DFT results

PBE with spin-orbit coupling in second variation predicts that Mn5Rh7Te2 (R-3m) has a magnetocrystalline anisotropy constant K (PBE) of 1.23 MJ/m³, a GGA-PBE anisotropy energy E_MAE per magnetic atom of 0.135 meV and a μ_orb(PBE) of the highest-moment atom of 0.015 Bohr magnetons.